## α-alumina [R-3c, #167], point defect Ni(i), most stable geometry for each charge state
DD-r²SCAN results
remark: the supercell may bias an open shell's anisotropy; not checked against measurements
lowest principal value of the defect elastic dipole, q = +2, Fermi energy at the valence-band maximum (expansion positive): 7.9 eV
middle eigenvalue of the elastic dipole tensor, charge state +2, EF at the valence band maximum (positive for lattice expansion): 7.9 eV
largest principal value of the elastic dipole tensor in charge state +2 with the Fermi level at the VBM (positive for lattice expansion): 39.2 eV

## monoclinic hafnium oxide [P21/c, #14], nearest-neighbor Cu(i)–Si(Hf) pair, most stable geometry for each charge state
HSE06 results
remark: not checked against measurements
lowest principal value of the defect elastic dipole, q = +3, Fermi energy at the valence-band maximum (expansion positive): -9.2 eV
middle eigenvalue of the elastic dipole tensor, charge state +3, EF at the valence band maximum (positive for lattice expansion): 6.6 eV
largest principal value of the elastic dipole tensor in charge state +3 with the Fermi level at the VBM (positive for lattice expansion): 14.2 eV

## AlN (aluminum nitride), point defect Ru(i), at the global minimum of its migration energy profile
HSE06 results
remark: a rival form or path lies close; not checked against measurements
lowest principal value of the defect elastic dipole, q = +2, Fermi energy at the valence-band maximum (expansion positive): 11.6 eV
middle eigenvalue of the elastic dipole tensor, charge state +2, EF at the valence band maximum (positive for lattice expansion): 11.6 eV
largest principal value of the elastic dipole tensor in charge state +2 with the Fermi level at the VBM (positive for lattice expansion): 19.1 eV

## anatase TiO2 [I41/amd], interstitial Zr, in the lowest form on its migration path
r²SCAN results
remark: not checked against measurements
lowest principal value of the defect elastic dipole, q = +4, Fermi energy at the valence-band maximum (expansion positive): 27.0 eV
middle eigenvalue of the elastic dipole tensor, charge state +4, EF at the valence band maximum (positive for lattice expansion): 37.4 eV
largest principal value of the elastic dipole tensor in charge state +4 with the Fermi level at the VBM (positive for lattice expansion): 39.7 eV

## bixbyite indium oxide [Ia-3, #206], nearest-neighbor Mg(In)–F(O) pair, most stable geometry for each charge state
r²SCAN results
remark: not checked against measurements
minimum principal component of the elastic dipole tensor for q = 0 (positive = expansive): -4.6 eV
intermediate eigenvalue of the elastic dipole tensor in charge state 0 (positive for lattice expansion): -3.9 eV
maximum eigenvalue of the elastic dipole tensor Pij for q = 0 (positive = expansive): -3.3 eV

## NiSi2 (nickel disilicide) [Fm-3m, #225], nearest-neighbor V(Si)–P(Si) pair, at the global minimum of its migration energy profile
r²SCAN results
remark: not checked against measurements
algebraically smallest eigenvalue of Pij, the elastic dipole tensor (positive if the crystal expands): -10.4 eV
P2, elastic dipole tensor eigenvalue with P1 ≤ P2 ≤ P3 (positive for expansion): -9.3 eV
largest principal value of the elastic dipole tensor (positive for lattice expansion): -7.9 eV

## α-quartz silica [P3221, #154], point defect Hg(Si), most stable geometry for each charge state
HSEsol results
remark: not checked against measurements
lowest principal value of the defect elastic dipole, q = -2, Fermi energy at the valence-band maximum (expansion positive): 0.4 eV
middle eigenvalue of the elastic dipole tensor, charge state -2, EF at the valence band maximum (positive for lattice expansion): 2.6 eV
largest principal value of the elastic dipole tensor in charge state -2 with the Fermi level at the VBM (positive for lattice expansion): 9.9 eV

## 4H-SiC [P63mc], interstitial Co, in its lowest form at each charge
r²SCAN results
remark: not checked against measurements
lowest principal value of the defect elastic dipole, q = +1, Fermi energy at the valence-band maximum (expansion positive): 5.5 eV
middle eigenvalue of the elastic dipole tensor, charge state +1, EF at the valence band maximum (positive for lattice expansion): 14.4 eV
largest principal value of the elastic dipole tensor in charge state +1 with the Fermi level at the VBM (positive for lattice expansion): 14.4 eV

## sinoite (disilicon dinitride oxide), nearest-neighbor O(N)–O(N) pair, most stable geometry for each charge state
HSE06 results
remark: not checked against measurements
lowest principal value of the defect elastic dipole, q = -2, Fermi energy at the valence-band maximum (expansion positive): 1.2 eV
middle eigenvalue of the elastic dipole tensor, charge state -2, EF at the valence band maximum (positive for lattice expansion): 9.5 eV
largest principal value of the elastic dipole tensor in charge state -2 with the Fermi level at the VBM (positive for lattice expansion): 16.1 eV

## BN [F-43m], Ni on B's site, in its lowest form at each charge
r²SCAN results
remark: not checked against measurements
lowest principal value of the defect elastic dipole, q = -1, Fermi energy at the valence-band maximum (expansion positive): 20.5 eV
middle eigenvalue of the elastic dipole tensor, charge state -1, EF at the valence band maximum (positive for lattice expansion): 20.5 eV
largest principal value of the elastic dipole tensor in charge state -1 with the Fermi level at the VBM (positive for lattice expansion): 28.0 eV

## baddeleyite (zirconia), nearest-neighbor H(i)–C(O) pair, most stable geometry for each charge state
DD-r²SCAN results
remark: not checked against measurements
lowest principal value of the defect elastic dipole, q = +1, Fermi energy at the valence-band maximum (expansion positive): -0.4 eV
middle eigenvalue of the elastic dipole tensor, charge state +1, EF at the valence band maximum (positive for lattice expansion): 5.8 eV
largest principal value of the elastic dipole tensor in charge state +1 with the Fermi level at the VBM (positive for lattice expansion): 8.9 eV

## HfZrO4 [Pc], interstitial Pd, an ordered alloy, in the lowest form on its migration path
PBEsol results
remark: a rival form or path lies close; not checked against measurements
lowest principal value of the defect elastic dipole, q = +2, Fermi energy at the valence-band maximum (expansion positive): 15.5 eV
middle eigenvalue of the elastic dipole tensor, charge state +2, EF at the valence band maximum (positive for lattice expansion): 18.5 eV
largest principal value of the elastic dipole tensor in charge state +2 with the Fermi level at the VBM (positive for lattice expansion): 31.6 eV

## ZnO (zinc oxide), point defect C(O), most stable geometry for each charge state
r²SCAN results
remark: not checked against measurements
minimum principal component of the elastic dipole tensor for q = 0 (positive = expansive): 0.4 eV
intermediate eigenvalue of the elastic dipole tensor in charge state 0 (positive for lattice expansion): 1.3 eV
maximum eigenvalue of the elastic dipole tensor Pij for q = 0 (positive = expansive): 4.7 eV

## Si (silicon), nearest-neighbor V(Si)–Ge(Si) pair, most stable geometry for each charge state
HSE06 results
lowest principal value of the defect elastic dipole, q = +1, Fermi energy at the valence-band maximum (expansion positive): -11.3 eV
middle eigenvalue of the elastic dipole tensor, charge state +1, EF at the valence band maximum (positive for lattice expansion): -4.5 eV
largest principal value of the elastic dipole tensor in charge state +1 with the Fermi level at the VBM (positive for lattice expansion): 1.7 eV

## zinc-blende SiGe, nearest-neighbor H(i)–Ga(Si) pair, ordered alloy, lowest-energy configuration for each charge state
DD-r²SCAN results
remark: not checked against measurements
minimum principal component of the elastic dipole tensor for q = 0 (positive = expansive): 5.7 eV
intermediate eigenvalue of the elastic dipole tensor in charge state 0 (positive for lattice expansion): 5.8 eV
maximum eigenvalue of the elastic dipole tensor Pij for q = 0 (positive = expansive): 8.7 eV

## monoclinic gallium oxide, point defect N(O), most stable geometry for each charge state
HSE06 results
remark: the supercell may bias an open shell's anisotropy; not checked against measurements
minimum principal component of the elastic dipole tensor for q = 0 (positive = expansive): 0.3 eV
intermediate eigenvalue of the elastic dipole tensor in charge state 0 (positive for lattice expansion): 2.9 eV
maximum eigenvalue of the elastic dipole tensor Pij for q = 0 (positive = expansive): 3.8 eV

## A-type lanthanum oxide, point defect In(i), at the global minimum of its migration energy profile
HSE06 results
remark: a rival form or path lies close; not checked against measurements
lowest principal value of the defect elastic dipole, q = +1, Fermi energy at the valence-band maximum (expansion positive): 14.6 eV
middle eigenvalue of the elastic dipole tensor, charge state +1, EF at the valence band maximum (positive for lattice expansion): 18.0 eV
largest principal value of the elastic dipole tensor in charge state +1 with the Fermi level at the VBM (positive for lattice expansion): 23.2 eV

## InGaZnO4 (IGZO) [P2/m, #10], point defect Pt(Ga), chemically ordered cations, lowest-energy relaxed structure in each charge state
HSE06 results
remark: not checked against measurements
lowest principal value of the defect elastic dipole, q = +1, Fermi energy at the valence-band maximum (expansion positive): 1.8 eV
middle eigenvalue of the elastic dipole tensor, charge state +1, EF at the valence band maximum (positive for lattice expansion): 8.9 eV
largest principal value of the elastic dipole tensor in charge state +1 with the Fermi level at the VBM (positive for lattice expansion): 11.6 eV

## bixbyite yttrium oxide, point defect Ge(Y), most stable geometry for each charge state
DD-r²SCAN results
remark: not checked against measurements
lowest principal value of the defect elastic dipole, q = +1, Fermi energy at the valence-band maximum (expansion positive): -12.1 eV
middle eigenvalue of the elastic dipole tensor, charge state +1, EF at the valence band maximum (positive for lattice expansion): -12.1 eV
largest principal value of the elastic dipole tensor in charge state +1 with the Fermi level at the VBM (positive for lattice expansion): -6.7 eV

## hcp Ru [P63/mmc], Zn on Ru's site
r²SCAN results
remark: the same calculation in PBEsol missed its lab check
algebraically smallest eigenvalue of Pij, the elastic dipole tensor (positive if the crystal expands): -0.3 eV
P2, elastic dipole tensor eigenvalue with P1 ≤ P2 ≤ P3 (positive for expansion): -0.3 eV
largest principal value of the elastic dipole tensor (positive for lattice expansion): 2.6 eV

## beta-Si3N4 [P63/m], O on N's site next to a vacancy of Si, in its lowest form at each charge
r²SCAN results
remark: not checked against measurements
lowest principal value of the defect elastic dipole, q = -3, Fermi energy at the valence-band maximum (expansion positive): -0.2 eV
middle eigenvalue of the elastic dipole tensor, charge state -3, EF at the valence band maximum (positive for lattice expansion): 9.5 eV
largest principal value of the elastic dipole tensor in charge state -3 with the Fermi level at the VBM (positive for lattice expansion): 11.1 eV

## MgO [Fm-3m], Nb on Mg's site, in its lowest form at each charge
r²SCAN results
remark: the supercell may bias an open shell's anisotropy; not checked against measurements
lowest principal value of the defect elastic dipole, q = +1, Fermi energy at the valence-band maximum (expansion positive): 6.6 eV
middle eigenvalue of the elastic dipole tensor, charge state +1, EF at the valence band maximum (positive for lattice expansion): 6.6 eV
largest principal value of the elastic dipole tensor in charge state +1 with the Fermi level at the VBM (positive for lattice expansion): 9.0 eV

## rutile GeO2 [P42/mnm], Cu on Ge's site, in its lowest form at each charge
HSE06 results
remark: the supercell may bias an open shell's anisotropy; not checked against measurements
minimum principal component of the elastic dipole tensor for q = 0 (positive = expansive): 2.7 eV
intermediate eigenvalue of the elastic dipole tensor in charge state 0 (positive for lattice expansion): 5.1 eV
maximum eigenvalue of the elastic dipole tensor Pij for q = 0 (positive = expansive): 7.7 eV

## Ge (germanium), point defect O(i), most stable geometry for each charge state
r²SCAN results
minimum principal component of the elastic dipole tensor for q = 0 (positive = expansive): 2.5 eV
intermediate eigenvalue of the elastic dipole tensor in charge state 0 (positive for lattice expansion): 2.6 eV
maximum eigenvalue of the elastic dipole tensor Pij for q = 0 (positive = expansive): 13.5 eV

## wurtzite GaN [P63mc], B on Ga's site next to interstitial Li, in its lowest form at each charge
HSE06 results
remark: not checked against measurements
lowest principal value of the defect elastic dipole, q = +1, Fermi energy at the valence-band maximum (expansion positive): -13.1 eV
middle eigenvalue of the elastic dipole tensor, charge state +1, EF at the valence band maximum (positive for lattice expansion): -9.1 eV
largest principal value of the elastic dipole tensor in charge state +1 with the Fermi level at the VBM (positive for lattice expansion): -8.6 eV

## GaAs (gallium arsenide), nearest-neighbor V(Ga)–V(As) pair, most stable geometry for each charge state
HSE06 results
lowest principal value of the defect elastic dipole, q = -2, Fermi energy at the valence-band maximum (expansion positive): -18.3 eV
middle eigenvalue of the elastic dipole tensor, charge state -2, EF at the valence band maximum (positive for lattice expansion): -8.4 eV
largest principal value of the elastic dipole tensor in charge state -2 with the Fermi level at the VBM (positive for lattice expansion): -6.7 eV

## zinc-blende GaP [F-43m], interstitial Cl, in the lowest form on its migration path
HSE06 results
remark: a rival form or path lies close; not checked against measurements
lowest principal value of the defect elastic dipole, q = +1, Fermi energy at the valence-band maximum (expansion positive): 7.1 eV
middle eigenvalue of the elastic dipole tensor, charge state +1, EF at the valence band maximum (positive for lattice expansion): 7.2 eV
largest principal value of the elastic dipole tensor in charge state +1 with the Fermi level at the VBM (positive for lattice expansion): 25.3 eV

## B20 CoSi [P213], In on Co's site
r²SCAN results
remark: not checked against measurements
algebraically smallest eigenvalue of Pij, the elastic dipole tensor (positive if the crystal expands): 20.1 eV
P2, elastic dipole tensor eigenvalue with P1 ≤ P2 ≤ P3 (positive for expansion): 20.1 eV
largest principal value of the elastic dipole tensor (positive for lattice expansion): 25.5 eV

## CuAu-I ordered InGaAs2 [P-4m2, #115], point defect Ti(i), ordered phase of the alloy, lowest-energy point on the hopping path
r²SCAN results
remark: a rival form or path lies close; not checked against measurements
lowest principal value of the defect elastic dipole, q = +2, Fermi energy at the valence-band maximum (expansion positive): 2.6 eV
middle eigenvalue of the elastic dipole tensor, charge state +2, EF at the valence band maximum (positive for lattice expansion): 7.2 eV
largest principal value of the elastic dipole tensor in charge state +2 with the Fermi level at the VBM (positive for lattice expansion): 9.0 eV

## Rh (rhodium), nearest-neighbor V(Rh)–Si(Rh) pair, at the global minimum of its migration energy profile
PBEsol results
remark: this method missed its lab check
algebraically smallest eigenvalue of Pij, the elastic dipole tensor (positive if the crystal expands): -12.7 eV
P2, elastic dipole tensor eigenvalue with P1 ≤ P2 ≤ P3 (positive for expansion): -11.0 eV
largest principal value of the elastic dipole tensor (positive for lattice expansion): -10.6 eV